Computed values

amorphous In-Ga-Zn-O (In:Ga:Zn = 1:4:1), Ga atom (bonded to 4 O; 3.90 Å from the defect) at an O vacancy (charge +2; the missing O was bonded to 1 In, 1 Ga and 1 Zn; nearest metals Zn at 2.2 Å, In at 2.4 Å, Ga at 2.7 Å, Ga at 3.2 Å and Ga at 3.8 Å); LAK on r2SCAN geometries (remark: such values missed their lab check; a learned potential made the glass); C_Q (e²qQ/h) of ⁷¹Ga: -8.5 MHz
symmetrically dimerized bare diamond(100)(2×1) surface, Cl atom (bonded to C of the surface) of reacted SiCl4 (split into Cl3Si (on C) and Cl (on C)), coverage 0.99 per nm²; HSE06 ΔSCF on r2SCAN+rVV10 geometries (remark: not checked against measurements; other products may be lower); Cl 2p3/2 binding energy shift relative to Cl bonded to Si in gas-phase SiCl4: -1.65 eV